We ran PBEsol on the band of the Si-O stretch of OH bonded to Si (mixed with the bend of OH bonded to Si; motion of the slab's own bonds; 5 modes per cell) at the reacting site before the step Zn-O-H* + HfCl4 → Zn-O-HfCl3* + HCl (earlier: ZnMe2 binds at O-H and loses Me as CH4, then H2O replaces the grafted group's Me with OH, releasing CH4) on α-cristobalite SiO2(101) with 4.9 single silanols per nm² (1.6 nm² cell) (remark: such values missed their lab check in r2SCAN+rVV10) and found that its harmonic wavenumber (intensity-weighted mean) is 915 cm-1.